Calculated properties

Compound; Symmetry; System; Theory; (V − V_0)/V_0 [%]
HfZrSnO6; P3m1; at 2.5 GPa; DFT-PBE; -1.108